NiCo₂Pd in #99 / DFT-PBEsol / ρ 10.16 g cm⁻³ / avg. NN distance r_NN 2.461 Å / a-axis length 2.571 Å / c-axis lattice parameter 6.991 Å / average distance from the Ni site to its 12 nearest neighbors 2.546 Å